DFT results

tetragonal CoCuIn (space group I4mm)
functional: MACE-MPA-0 (machine-learned potential)
formation enthalpy: 0.2 eV atom⁻¹

Au3VSSe3 (space group R3m)
functional: HSE12s
Debye temperature from elastic constants: 164.9 K

Pd6Se (space group R-3m), +2% uniaxial strain along [1-100]
functional: GGA-PBEsol
computed band-gap energy: 0.0 eV

C12H12Cl4N2Ni (space group P-1), on the lattice of C12H12Cl4N2Pd
functional: vdW-DF3-opt2
CBM effective mass: 1.03 m₀